DFT results

Ni₂Fe₇, film, in (0001) orientation,, parent-cubic {111} orientation, thickness of about 7 Å, with replacement of the outermost iron by cobalt; optPBE-vdW; net magnetic moment μ 2.04 μB per atom
tetragonal NbZrSi₂As₂ (P4mm), neutral Si self-interstitial, 24-atom host supercell, chemical potentials taken from the elemental phases; r2SCAN; ΔE_f 2.91 eV